Calculated properties

* BaSrZn4AlSn3 in I212121, no. 24: r2SCAN+SOC (remark: doubtful: it includes the strain energy of another functional's geometry) energy of mixing ΔE_mix (reference states: Ba2Zn4AlSn3 and Sr2Zn4AlSn3, both in space group P-4m2) 3.659 meV atom⁻¹